DFT results

Formula  Symmetry  System  Method  Remark  Result
cubic antiperovskite Ca$_3$GeO  Pm$\bar{3}$m, #221  at 4 GPa  BLYP  without LO-TO splitting  highest-frequency Γ mode without LO–TO splitting 365 cm-1
orthorhombic Nb$_5$Sn  Cmmm, #65  -  PET-OMAD-S (machine-learned potential)  -  cell volume per atom 18.0 A^3/atom